Simulation summary

1. HCOOH* → CHOH* + O* on EtCp-precovered Ru(0001) (1.3 EtCp/nm²), cell cross-section 1.59 nm^2: RPBE//rev-vdW-DF2 (remark: the clean surface's cell may differ in width) ΔEa,app (covered − clean), with gas-phase reference states 0.18 eV